First-principles data

According to BEEF-vdW, hafnium-site titanium in ScHfIrCu (space group F-43m, No. 216) (sublattice concentration 1/8) has a DOS within ~0.4 eV of EF of 0.705 states/eV per atom. At the r2SCAN+rVV10 level, In₄NAs₃ (space group Amm2, No. 38) shows a DOS within ~0.4 eV of EF of 0.153 states/eV per atom. According to HISS, Sc₃Hf₂ZrN₆ (space group C2/m, No. 12) has a DOS within ~0.4 eV of EF of 0.183 states/eV per atom. According to HSE12s, a neutral molybdenum-site vacancy (site 4 of 5) in WMo₅C₃ (space group Cm, No. 8) (36-site supercell) has a DOS within ~0.4 eV of EF of 0.399 states/eV per atom. At the vdW-DF-cx level, tantalum-site vanadium in TaZn₂Al₅ (space group C2/m, No. 12) (sublattice concentration 1/4) shows a DOS within ~0.4 eV of EF of 0.395 states/eV per atom. At the HSE03 level, neutral hydrogen in an interstitial position in VWIr₂ (space group P4/mmm, No. 123) (32-site supercell) shows a DOS within ~0.4 eV of EF of 0.569 states/eV per atom. At the HSE06 level, Ag substituting for Zn in BaZnSn2 (space group C2/c) (1 in 8) shows a DOS within ~0.4 eV of EF of 0.254 states/eV per atom. According to HSE06, a neutral zirconium-site vacancy (site 3 of 3) in YZr₅N₆ (space group C2/m, No. 12) (36-site supercell) has a DOS within ~0.4 eV of EF of 0.201 states/eV per atom. At the SCAN+rVV10 level, La2AgAl7 (space group P4mm) shows a DOS within ~0.4 eV of EF of 0.356 states/eV per atom. At the r2SCAN+SOC level, a neutral Y interstitial in Y4SbAsSe2 (space group P2/m) (32-atom cell) shows a DOS within ~0.4 eV of EF of 0.404 states/eV per atom. According to WC, palladium-site gold (next to 4 Ag, 2 La and 6 Pd) in LaPd₅Ag₂ (space group C2/m, No. 12) (sublattice concentration 1/20) has a DOS within ~0.4 eV of EF of 0.278 states/eV per atom. At the AM05 level, Rh5Co8Ni3 (space group P3m1) shows a DOS within ~0.4 eV of EF of 1.210 states/eV per atom, a spin polarization near EF of -26.27 % and a maximum local spin moment of 1.772 Bohr magnetons. At the PBEsol level, As substituting for N in PdCu3N (space group Pm-3m) (1 in 7) shows a DOS within ~0.4 eV of EF of 0.138 states/eV per atom. At the r2SCAN level, oxygen-site phosphorus in NbO (niobium monoxide) (space group Pm-3m, No. 221) (with 8.33% phosphorus) shows a DOS within ~0.4 eV of EF of 0.350 states/eV per atom. At the MS-B86bl level, a neutral B-on-Pt antisite (6-fold site) in BaLaPt8B2 (space group P6/mmm) (36-atom cell) shows a DOS within ~0.4 eV of EF of 0.386 states/eV per atom. At the OFR2 level, aluminum-site tin (site 3 of 3) in NbIr₄Al₅ (space group P4/mmm, No. 123) (sublattice concentration 1/20) shows a DOS within ~0.4 eV of EF of 0.314 states/eV per atom. According to revTPSS, a neutral cobalt-site vacancy in NiCo₂Te₄ (space group I4₁/amd, No. 141) (28-site supercell) has a DOS within ~0.4 eV of EF of 0.526 states/eV per atom. According to PBEsol, fluorite-type nickel disilicide has a DOS within ~0.4 eV of EF of 0.293 states/eV per atom. According to HSE06, ScNi₂Ge₃ (space group I4/mmm, No. 139) has a DOS within ~0.4 eV of EF of 0.379 states/eV per atom. At the vdW-DF-cx level, a neutral Y-on-Ag antisite in YAg (space group Pm-3m) (32-atom cell) shows a DOS within ~0.4 eV of EF of 0.988 states/eV per atom. According to BEEF-vdW, tellurium-site bromine in Zr₃Te₂ (space group I4/mmm, No. 139) (sublattice concentration 1/10) has a DOS within ~0.4 eV of EF of 0.720 states/eV per atom. According to HSE06, a neutral Mo-on-W antisite in TiTaWMo (space group F-43m) (32-atom cell) has a DOS within ~0.4 eV of EF of 0.990 states/eV per atom. At the r2SCAN level, Ag₄Zn₂Al (space group Cmmm, No. 65) (remark: doubtful) shows a DOS within ~0.4 eV of EF of 0.259 states/eV per atom. According to LDA, a neutral C vacancy (site 2 of 2) in Zr5C4N (space group Immm) (30-atom cell) has a DOS within ~0.4 eV of EF of 0.216 states/eV per atom.